Task: estimate the DFT (PBEsol) result for the (10-11) Ni3Ti-type ZrPd3 surface (9.7 Å film).
Answer: vacuum work function 4.2 eV

Q: What does DFT (PBEsol) give for Ge3 Nb4 Ta1 (I4/mcm, No. 140)?
A: The atomic volume is 16 Å³ per atom.

Task: estimate the HSE06 hybrid DFT result for a neutral gallium-site vacancy (V_Ga) (site 2 of 3) in Al3 As1 Ga3 N5 (P3m1, No. 156) (48-atom cell).
Answer: DOS within ~0.4 eV of E_F 0.053 states/eV per atom

Q: What does DFT-LDA give for potassium on the rubidium site in rubidium metaphosphate (RbPO₃) (#14) (1/8 substitution) (remark: doubtful: it includes the strain energy of another functional's geometry)?
A: The substitution energy is 0.0 eV.

Q: What does HSE06 hybrid DFT give for vanadium at the chromium position in Cr1 O5 P1 (Cc, No. 9) (1 in 4)?
A: The cell length a is 7.194 angstrom, the length of lattice vector b is 6.957 angstrom, the lattice parameter c is 7.359 angstrom, the d_avg (doped site to nearest atom) is 1.536 angstrom and the volume change per atom is 0.448 %.

Q: What does r2SCAN+SOC give for the (110) surface of Zr2NbRh (P4/mmm) (9.3 Å film)?
A: The vacuum work function is 4.0 eV.

Task: estimate the HSE06 hybrid DFT result for tantalum at the vanadium position (Ta_V) in Nb1 O5 V1 (Pnma, No. 62) (1 in 4).
Answer: calculated widest gap in the density of states around E_F 3.383 eV and calculated electronic gap between occupied and empty levels 3.383 eV

Task: estimate the AM05 result for a neutral interstitial hydrogen atom (H_i) in Nb3 Ru1 (Fm-3m, No. 225) (32-atom cell, from the pure elements) (remark: doubtful: it includes the strain energy of another functional's geometry).
Answer: E_f -0.1 eV

Q: What does BLYP give for Mn1 Ni6 Pd5 (Pmm2, No. 25)?
A: The net magnetic moment μ is 0.7 Bohr magnetons per atom.

Task: estimate the SCAN result for a neutral magnesium-site vacancy (V_Mg) in Cd1 Mg1 O4 Zn2 (I-42m, No. 121) (32-atom cell).
Answer: calculated widest gap in the density of states around E_F 0.872 eV and calculated electronic gap between occupied and empty levels 0.000 eV

Task: estimate the DFT (PBEsol) result for MoRh6Ge (P4/mmm).
Answer: DOS within ~0.4 eV of E_F 0.697 states/eV per atom

Task: estimate the r2SCAN+SOC result for neutral antisite scandium on the lanthanum sublattice (Sc_La) in Al2 La1 Sc1 (Fm-3m, No. 225) (64-atom cell, from the pure elements).
Answer: E_f 0.0 eV

Task: estimate the r2SCAN meta-GGA result for the (010) surface of SrCaAg (C2/m) (8.7 Å film).
Answer: γ_surf 0.6 J/m2

Task: estimate the SevenNet-0 (machine-learned potential) result for a neutral titanium-site vacancy (V_Ti) (15-fold site) in Al6 Ti7 (R-3m, No. 166) (52-atom cell, Al-rich).
Answer: E_f 1.6 eV

Q: What does r2SCAN meta-GGA give for Sb substituting for Se (site 2 of 4) in Mg3Cd3S2Se4 (Cm) (1 in 12)?
A: The cell length a is 15.71 angstrom, the length of lattice vector b is 4.178 angstrom, the lattice parameter c is 10.10 angstrom, the mean dopant-site bond length (CN = 4) is 2.768 angstrom and the volume change per atom is 1.246 %.

Q: What does r2SCAN+rVV10 give for cadmium at the tin position (Cd_Sn) in P1 Sn3 Zr5 (P63/mcm, No. 193) (1 in 12)?
A: The DOS within ~0.4 eV of E_F is 0.534 states/eV per atom.